Calculated properties

[a mean-field microkinetic model on RPBE//rev-vdW-DF2 (worse than guessing on published processes)] thermal MoSi2 ALD cycle MoF6/purge/SiH3Cl/purge on Si-terminated hex-MoSi2(10-11), doses: 10 Pa for 2 s then 100 Pa for 10 s, with 5 s purges (remark: this model missed its lab check; some by-products' volatility is assumed; saturation is unsure, as dense layers rebuild the surface; no growth of MoSi2; that may be false, as this functional puts deposition too far uphill): net Mo growth per cycle (200 °C) = -0.0062 atoms/nm², net Si growth per cycle (200 °C) = -0.013 atoms/nm²